Simulation summary

## MgZnSiO4 [R3]
DFT (r2SCAN) results
shear modulus G: 37 GPa
elastic modulus: 101 GPa

## ZnAl4As4Se [R3m]
DFT (r2SCAN) results
shear modulus G: 42 GPa
elastic modulus: 105 GPa